At the DFT (r2SCAN) level, CuUPO [P4/nmm, no. 129] shows an absolute local spin moment on U including SOC of 1.61 μB.
According to DFT (r2SCAN), IrZnSbO6 [P4_2nm, no. 102] has an absolute local spin moment on Ir including SOC of 0.72 μB.
At the r2SCAN+U level, Cu2MnTeO6 [R3] shows an absolute local spin moment on Mn including SOC of 4.14 μB and a total spin magnetic moment with spin-orbit coupling of 3.00 μB per formula unit.
At the DFT (r2SCAN) level, RuAcCa2O6 [Pc, no. 7] shows an absolute local spin moment on Ru including SOC of 1.59 μB.
According to DFT (r2SCAN), SnNiZr10Sb4 [I422, no. 97] has an absolute local spin moment on Ni including SOC of 0.13 μB and a total spin magnetic moment with spin-orbit coupling of 0.00 μB per formula unit.
At the DFT (r2SCAN) level, Pt6IrCo [I4/mmm, no. 139] shows an absolute local spin moment on Co including SOC of 2.32 μB and an absolute local spin moment on Ir including SOC of 0.40 μB.
According to DFT (r2SCAN), ZrNpCe2N4 [P2/m, no. 10] has an absolute local spin moment on Np including SOC of 2.50 μB.
According to DFT (r2SCAN), SrSbO2Te [Cmcm, no. 63] has an absolute local spin moment on Te including SOC of 0.00 μB.
At the DFT (r2SCAN) level, EuRa2TeO6 [Fm-3m, no. 225] shows an absolute local spin moment on Eu including SOC of 6.52 μB and a total spin magnetic moment with spin-orbit coupling of 6.96 μB per formula unit.
According to r2SCAN+U+rVV10, ordered Hf0.5Ti0.5I3 [C2/m, no. 12] has an absolute local spin moment on Ti including SOC of 1.53 μB.
According to r2SCAN+U, Yb2NpO6 [P42/mnm] has an absolute local spin moment on Yb including SOC of 0.85 μB, an absolute local spin moment on Np including SOC of 0.99 μB and a total spin magnetic moment with spin-orbit coupling of 0.87 μB per formula unit.
According to r2SCAN+U, Ta2FeSr3O9 [C2/m, no. 12] has an absolute local spin moment on Fe including SOC of 3.46 μB.
At the r2SCAN+U level, NiTl2Li2F6 [R-3m, no. 166] shows an absolute local spin moment on Ni including SOC of 1.76 μB.
At the r2SCAN+rVV10 level, Hf2CrNa2Te6 [C2/m, no. 12] shows an absolute local spin moment on Cr including SOC of 3.60 μB and a total spin magnetic moment with spin-orbit coupling of 3.91 μB per formula unit.
According to r2SCAN+U, CsNpF5 [C2/c] has an absolute local spin moment on Np including SOC of 2.41 μB.
According to r2SCAN+rVV10, PuNaFr2At6 [Fm-3m, no. 225] has an absolute local spin moment on Pu including SOC of 4.82 μB and a total spin magnetic moment with spin-orbit coupling of 4.91 μB per formula unit.
At the DFT (r2SCAN) level, UAg2CaS4 [Cm, no. 8] shows an absolute local spin moment on U including SOC of 1.79 μB and a total spin magnetic moment with spin-orbit coupling of 1.88 μB per formula unit.
At the r2SCAN+U level, Sr2NiPoO6 [C2/m] shows an absolute local spin moment on Ni including SOC of 1.65 μB.
At the DFT (r2SCAN) level, TaCuBa2S6 [P-3m1, no. 164] shows an absolute local spin moment on Cu including SOC of 0.34 μB.
At the r2SCAN+rVV10 level, AuCoSb6 [C2/m, no. 12] shows an absolute local spin moment on Co including SOC of 0.64 μB and a total spin magnetic moment with spin-orbit coupling of 0.76 μB per formula unit.
According to DFT (r2SCAN), TaNp2UN4 [P2/m, no. 10] has an absolute local spin moment on U including SOC of 0.63 μB and a total spin magnetic moment with spin-orbit coupling of 7.05 μB per formula unit.
According to DFT (r2SCAN), Ir6CrW5 [Immm, no. 71] has an absolute local spin moment on Cr including SOC of 2.05 μB.
According to DFT (r2SCAN), CoLaSb [Cmcm, no. 63] has an absolute local spin moment on Co including SOC of 1.57 μB.
According to r2SCAN+U, Sr2UPuO6 [P21/c] has an absolute local spin moment on U including SOC of 0.93 μB, an absolute local spin moment on Pu including SOC of 4.12 μB and a total spin magnetic moment with spin-orbit coupling of 5.78 μB per formula unit.
According to DFT (r2SCAN), Pa2CuLiS5 [Cmc2_1, no. 36] has an absolute local spin moment on Pa including SOC of 0.62 μB.
According to r2SCAN+rVV10, PuCuFrSe3 [Cmcm, no. 63] has an absolute local spin moment on Pu including SOC of 4.06 μB.
At the r2SCAN+U+rVV10 level, TlPbMnBr5 [C2/c] shows an absolute local spin moment on Mn including SOC of 4.42 μB.
According to DFT (r2SCAN), Bi2MnZr4 [I4/mcm, no. 140] has an absolute local spin moment on Zr including SOC of 0.28 μB and an absolute local spin moment on Mn including SOC of 2.64 μB.
At the DFT (r2SCAN) level, Sn4Pd3TiLa2 [P-4m2, no. 115] shows an absolute local spin moment on Ti including SOC of 0.74 μB.
According to DFT (r2SCAN), Ir5Rh6Co [Immm, no. 71] has an absolute local spin moment on Co including SOC of 2.06 μB.
According to DFT (r2SCAN), Tl2GaCrO6 [C2/m] has an absolute local spin moment on Cr including SOC of 2.37 μB.
At the r2SCAN+rVV10 level, PaSc2K2Se6 [C2/m, no. 12] shows an absolute local spin moment on Pa including SOC of 0.85 μB and a total spin magnetic moment with spin-orbit coupling of 0.93 μB per formula unit.